Computed values

CsGaO2 (space group Immm, orthorhombic)
functional: r²SCAN
ρ: 4.52 g/cm^3
energy relative to competing phases: 107 meV atom⁻¹
crystal binding energy relative to isolated atoms: 4.19 eV per atom

Eu3(PO4)2 (space group R-3m, rhombohedral)
functional: GGA-PBE
highest magnetic moment on any atom: 6.78 μB
saturation magnetisation μ_0M_s: 1.43 T
energy gain of the FM state over the most stable alternative spin configuration: 1 meV per magnetic atom